PbSb2O6-type calcium metaantimonate [P-31m] by r2SCAN => m* of holes parallel to the (001) plane 8.6 m0, c-axis hole effective mass 2.5 m0
Cs4Sm3TmSe8 [R-3m] by r2SCAN+rVV10 => m* of holes parallel to the (001) plane 0.53 m0, c-axis hole effective mass 3.6 m0
tetragonal Mg<sub>14</sub>NiMnO<sub>16</sub> [P4/mmm] by r2SCAN+U => m* of holes parallel to the (001) plane 30 m0, c-axis hole effective mass 1.1 m0
Rb3RuO3 [Cmcm] by r2SCAN => c-axis hole effective mass 9.0 m0
monoclinic MnO(PO<sub>4</sub>) [C2/c] by r2SCAN+U => b-axis hole mass m<sub>h</sub>,b 5.4 m0, effective mass of holes in a direction inclined at 10° to [10−1] 6.9 m0, effective mass of holes in a direction inclined at 10° to [101] 8.1 m0
triclinic C<sub>9</sub>H<sub>10</sub>NO<sub>12</sub>Tb [P-1] by r2SCAN+rVV10 => hole effective mass at 19° from the c axis 34 m0
rhombohedral indium(II) sulfide [R-3m] by r2SCAN+rVV10 => m* of holes parallel to the (001) plane 2.1 m0, c-axis hole effective mass 0.16 m0
Cu2MnGeSe4 [I-42m] by r2SCAN => m* of holes parallel to the (001) plane 1.1 m0, c-axis hole effective mass 1.1 m0
orthorhombic Ba<sub>2</sub>ZnMoN<sub>4</sub> [Pmmn] by r2SCAN => c-axis hole effective mass 1.8 m0, b-axis hole mass m<sub>h</sub>,b 2.9 m0, a-axis hole effective mass 4.6 m0
monoclinic SrMnN<sub>2</sub> [P2<sub>1</sub>/c] by r2SCAN => hole effective mass at 8° from the c axis 0.57 m0, valence-band hole effective mass at an angle of 8° to the reciprocal axis a* 4.8 m0, b-axis hole mass m<sub>h</sub>,b 22 m0
monoclinic C<sub>13</sub>H<sub>14</sub>O<sub>3</sub>S<sub>2</sub> [P2<sub>1</sub>] by r2SCAN+rVV10 => m<sub>h</sub>* (2° from a) 8.0 m0, b-axis hole mass m<sub>h</sub>,b 8.6 m0
orthorhombic LaAg<sub>2</sub>SbSe<sub>4</sub> [Imma] by r2SCAN+rVV10 => c-axis hole effective mass 0.25 m0, a-axis hole effective mass 0.35 m0, b-axis hole mass m<sub>h</sub>,b 0.43 m0